DFT results

BaCd2P2 (P-3m1) by r²SCAN+rVV10 → ab-plane effective electron mass 0.13 m₀, me*[001] 3.5 m₀
K2Li14Zr3O14 (Immm) by r²SCAN → ratio of bulk to shear moduli (K/G) 1.67, compressional wave velocity 7.11 km s⁻¹, shear-wave speed cs 4.10 km s⁻¹, vm 4.56 km s⁻¹, Debye characteristic temperature 617 K, minimum lattice thermal conductivity κ_min 1.8 W/(m K)
NbMn12 (I-4m2) by r²SCAN → n(Nb 4d) per atom summed over filled states 4.6, mean energy of the filled niobium 4d states measured from the Fermi level -1.46 eV, n(Mn 3d) per atom summed over filled states 5.6, mean energy of the filled manganese 3d states measured from the Fermi level -3.14 eV
Ba4GdPt3O12 (C2/m) by r²SCAN → Vzz(Gd) -4.01 ×10²¹ V/m², (Vxx − Vyy)/Vzz at the Gd site 0.16, magnitude of CQ(Gd) 123 MHz, highest Gd NQR frequency 61.8 MHz
VNiZn (Pmmn) by r²SCAN → C11 207 GPa, C12 173 GPa, C13 103 GPa, C22 221 GPa, C23 132 GPa, C33 216 GPa
Li4Mn3Fe3Sb2O16 (P1) by r²SCAN+U → conduction-band effective mass 5.10 m₀
fergusonite-type NdTaO4 by r²SCAN → C46 -2.7 GPa
BaGd2CrO5 (Immm) by HSE → calculated band gap Eg 0.0 eV
WPd9Zn2 (P4/mmm) by r²SCAN (remark: metallic, and in good metals electrons carry most of the heat) → ratio of bulk to shear moduli (K/G) 2.73, compressional wave velocity 4.77 km s⁻¹, shear-wave speed cs 2.37 km s⁻¹, vm 2.66 km s⁻¹, Debye characteristic temperature 323 K, minimum lattice thermal conductivity κ_min 0.88 W/(m K)
C10H14N2O6S2 (P21/c) by r²SCAN+rVV10 → n(N 2p) per atom summed over filled states 4.2, occupied N 2p band centre relative to the VBM -7.58 eV, n(S 3p) per atom summed over filled states 1.5, occupied S 3p band centre relative to the VBM -6.97 eV
La2ONBr (C2/m) by HSE → calculated smallest valence-to-conduction band separation at the same k-point 3.34 eV, calculated E_gap with SO coupling 3.07 eV
Rb2KTlCl6 (P21/c) by r²SCAN+rVV10 shifted to the HSE06 gap → lowest photon energy with direct absorption coefficient α_dir ≥ 1 μm⁻¹ 4.04 eV, calculated onset energy in excess of the band gap Eg 0.15 eV, lowest photon energy with direct absorption coefficient α_dir ≥ 10 μm⁻¹ 4.18 eV, α_direct at λ = 589 nm 0.00 per μm, theoretical maximum power conversion efficiency of a 0.5 μm thick solar cell from direct absorption 0.0 %
Cs2CuI2Br4 (I4/mmm) by r²SCAN+rVV10 → conduction-band effective mass 0.96 m₀
Sc(NO3)2(OH)·3H2O (P-1) by r²SCAN+rVV10 → bulk elastic modulus 22 GPa
Y6O (Pnma) by r²SCAN → ⟨q_Bader⟩(Y) 0.30 e, ⟨q_Bader⟩(O) -1.60 e
Rb4IrO4 (I4/m) by r²SCAN → cohesion energy calculated with SO coupling 3.65 eV atom⁻¹
Bi(AsF6)F2 (P21/m) by r²SCAN+rVV10 → ⟨q_Bader⟩(Bi) 2.31 e, ⟨q_Bader⟩(As) 3.27 e, ⟨q_Bader⟩(F) -0.70 e
MgTaNi2 (P4/mmm) by r²SCAN (remark: metallic, and in good metals electrons carry most of the heat) → electronic contribution to the thermal conductivity at room temperature (Wiedemann–Franz law) 42 W/(m K), ratio of bulk to shear moduli (K/G) 2.53, compressional wave velocity 4.49 km s⁻¹, shear-wave speed cs 2.29 km s⁻¹, vm 2.56 km s⁻¹, Debye characteristic temperature 317 K, minimum lattice thermal conductivity κ_min 0.87 W/(m K)
Sr2PtNpO6 (C2/m) by r²SCAN shifted to the HSE06 gap → calculated onset energy in excess of the band gap Eg 0.44 eV, lowest photon energy with direct absorption coefficient α_dir ≥ 10 μm⁻¹ 2.95 eV, α_direct at λ = 589 nm 0.00 per μm, theoretical maximum power conversion efficiency of a 0.5 μm thick solar cell from direct absorption 8.6 %
Ta6Nb5W (Immm) by r²SCAN → Re εr at 633 nm wavelength -2.4, absorptive part ε2 of the complex permittivity for 633 nm light 12
TiSnTe6 (C2/m) by r²SCAN+rVV10 → formation enthalpy -0.4 eV atom⁻¹
C12H12Cl2CoN2 (P-1) by r²SCAN+rVV10 → C11 19.7 GPa, C12 17.3 GPa, C13 14.2 GPa, C22 29.9 GPa, C23 14.4 GPa, C33 18.0 GPa
LaCu3Zn (I4mm) by r²SCAN → formation enthalpy -0.2 eV atom⁻¹
Zr2B3 (Cmcm) by r²SCAN → reflectance at a wavelength of 450 nm 48 %, reflectance at a wavelength of 550 nm 48 %, reflectance at a wavelength of 633 nm 50 %, reflectance at a wavelength of 650 nm 50 %
Mg2PtCu3 (R-3m) by r²SCAN → C11 198 GPa, C12 82.7 GPa, C13 80.4 GPa, C33 234 GPa, C44 54.2 GPa, C14 15.7 GPa
Sr2AgRhO6 (P21/c) by r²SCAN → atomic volume 13 Å^3/atom
Pd5PtZn6 (Immm) by r²SCAN (remark: elastically unstable) → ρ_calc 11.1 g/cm^3
Y3Ge2 (P4/mbm) by r²SCAN → imaginary dielectric function ε2 (interband only) at 3 eV 10, imaginary dielectric function ε2 (interband only) at 5 eV 9.7
LiAgSnCl6 (P-31c) by r²SCAN → nearest-neighbour Sn–Cl distance 2.46 Å, nearest-neighbour Li–Cl distance 2.55 Å, nearest-neighbour Ag–Cl distance 2.76 Å
Ti2PdN (R3m) by r²SCAN → saturation magnetization 0.047 T, spin polarization P at the Fermi energy -19 %
SrRhNpO6 (P-31c) by r²SCAN → formation enthalpy -2.4 eV atom⁻¹
YbHCl (P4/nmm) by r²SCAN → electron DOS mass mde 0.62 m₀, effective conduction band density of states (300 K) 1.2e+19 cm^-3, gap to the next-higher conduction band 0.96 eV, VB1–VB2 splitting 0.00 eV